First-principles data

According to r2SCAN, TlGaAl3As5 (Imm2) (remark: without LO-TO splitting) has a highest phonon wavenumber at q = 0 (without LO–TO splitting) of 380 cm⁻¹.